DFT results

mBEEF gives PdNiBr6 (space group R-3) (remark: not the ground state; doubtful: it includes the strain energy of another functional's geometry) a formation energy per atom of -0.40 eV atom⁻¹.
PBEsol gives Ga2AlP2As (space group Cm) a formation energy per atom of -0.42 eV atom⁻¹.
PET-OMAD-S (machine-learned potential) predicts that GeSi2 (space group Imma) (biaxially strained by -2% in the (001) plane) has a volume per atom of 20.4 Å³ per atom.
HISS+SOC gives BeZn2Te3 (space group P3m1) a calculated band gap Eg of 2.69 eV.